Simulation summary

According to r²SCAN ΔSCF on r²SCAN+rVV10 geometries, a surface Mg atom (bonded to 5 O, and to N of the adsorbate; 0.1 Å above the adsorbate-free surface's top heavy atom) beside intact adsorbed SiMe3(NMe2) on MgO(100) (clean surface) (θ = 0.71 nm⁻²) (remark: its lab check passed, but had no case like this) has a core-level Mg 2p3/2 binding-energy shift (relative to the substrate's own line) of 0.51 eV, an initial-state part of the Mg 2p3/2 shift (relative to the substrate's own line) of 0.38 eV and a final-state (screening) part of the Mg 2p3/2 shift (relative to the substrate's own line) of 0.13 eV.